Simulation summary

We ran HSE06 on Fe incorporated on the La sublattice in hexagonal La2O3 [No. 164] (charge +3, spin 2, about C1 symmetry, nucleus: La with 7 O at 2.32 to 2.79 Å, 3.44 Å from the atom with the most spin) (remark: hardly checked against measurements for such a metal; this charge is never the stable one; a lower, rearranged state exists; the isotropic part lacks core polarization) and found that its smallest-magnitude principal value of the HFC tensor A(¹³⁹La) is 8.90 MHz, its intermediate-magnitude principal value of the ¹³⁹La hyperfine tensor is 9.38 MHz and its eigenvalue of the ¹³⁹La hyperfine interaction tensor with the largest absolute value is 14.5 MHz.